Computed values

When GaBPAs (space group R3m, no. 160) is calculated with PBEsol, the effective mass of electrons is 0.31 m_e.
When C$_5$H$_5$BO$_4$ (space group P2$_1$/c, no. 14) (+2.4% (001) biaxial strain) is calculated with vdW-DF, the effective mass of electrons is 5.96 m_e.